We ran PBEsol on a (11-20) film of RbSrCO3F (about 8 Å thick) and found that its ionization energy is 5.31 eV.
We ran PBEsol on the (111) surface of vacancy-ordered double perovskite Cs2SnBr6 in Fm-3m (6.2 Å film) and found that its ionization energy is 6.31 eV.
When Pb substituting for Bi in a sheet of BiOBr (1 in 8) is calculated with PBE (remark: doubtful), the ionization energy is 7.09 eV.
We ran PBEsol+D3 on wurtzite AlP(10-10) surface in P6₃mc, No. 186 (16.7 Å film) and found that its ionization energy is 5.74 eV.
When a freestanding sheet of InTe in P6₃/mmc, No. 194 (3 layers) is calculated with r²SCAN+D3(BJ), the ionization energy is 5.15 eV.
We ran LDA on the (010) face of brookite (TiO₂) (13.8 Å film) and found that its ionization energy is 8.09 eV. As measured, TiO2 (phase not stated) has an ionisation energy of 7.3 eV.
When a freestanding sheet of SnPtS₄ is calculated with LDA, the ionization energy is 6.27 eV.
We ran HSE06@PBE on a freestanding sheet of ordered Cd₀.₅Zn₀.₅Cl₂ in C2/m, No. 12 (1 layer) and found that its ionization energy is 8.81 eV.
When the (010) surface of SrCaCd4Sb4 in C2/m (7.0 Å film) is calculated with AM05, the ionization energy is 3.86 eV.
When Ag₃PS₄(100) surface in Pmn2₁, No. 31 (7.5 Å film) is calculated with HSE06@PBE, the ionization energy is 6.48 eV.
When a (110) thin film of HgTe (about 14 Å thick, with S for the outermost Te) is calculated with PBE, the ionization energy is 5.24 eV.
When monoclinic ZrO₂(010) surface (13.1 Å film) is calculated with PBE, the ionization energy is 3.62 eV.
We ran HSE06@PBE on a freestanding sheet of In₁₀AlGaTe₁₂ (remark: doubtful) and found that its ionization energy is 5.70 eV.
When the (0001) surface of ilmenite-type MgGeO3 in R-3 (13.9 Å film) is calculated with PBEsol, the ionization energy is 5.83 eV.
We ran LDA on the (100) surface of Sc2InAl2N5 in C2/m (13.2 Å film) and found that its ionization energy is 4.26 eV.
We ran HSE06 on a sheet of GeO and found that its ionization energy is 6.31 eV.